With PBEsol, we obtain for rhombohedral Ca3TeO6 (R3) a magnetic moment of 0.00 μ_B/atom. Calculations on hexagonal Ba3(BO3)(PO4) (P63mc) with r2SCAN yield a magnetic moment of 0.00 μ_B/atom. Calculations on cubic KSrSb (F-43m) with r2SCAN yield a magnetic moment of 0.00 μ_B/atom. With r2SCAN, we obtain for triclinic K2PbH2S3 (P1) a magnetic moment of 0.00 μ_B/atom. Calculations on orthorhombic RbY2F7 (Cmmm) with r2SCAN yield a magnetic moment of 0.00 μ_B/atom. Calculations on tetragonal BaPd2Al2 (I4/mmm) with r2SCAN yield a magnetic moment of 0.00 μ_B/atom. Calculations on monoclinic LiBaInAs2 (P21/c) with r2SCAN+rVV10 yield a magnetic moment of 0.00 μ_B/atom. With r2SCAN, we obtain for rhombohedral La2Cu3Hg6Cd8 (R-3m) a magnetic moment of 0.00 μ_B/atom. Calculations on tetragonal YBiV2O8 (I-4) with r2SCAN yield a magnetic moment of 0.00 μ_B/atom. With r2SCAN, we obtain for tetragonal La2MgO4 (P42/ncm) a magnetic moment of 0.00 μ_B/atom. Calculations on tetragonal SrMg2In2 (I4/mmm) with r2SCAN+rVV10 yield a magnetic moment of 0.00 μ_B/atom. Calculations on tetragonal K2BaMgPt (P4/nmm) with r2SCAN yield a magnetic moment of 0.00 μ_B/atom. With PBE, we obtain for cubic Fe3IrN (Pm-3m) a magnetic moment of 1.56 μ_B/atom. With r2SCAN, we obtain for CaYPdH5 (I4mm) a magnetic moment of 0.00 μ_B/atom. Calculations on tetragonal Li7BaZn (P4/mmm) with r2SCAN yield a magnetic moment of 0.00 μ_B/atom. With r2SCAN, we obtain for hexagonal TaNiSi (P-62m) a magnetic moment of 0.00 μ_B/atom.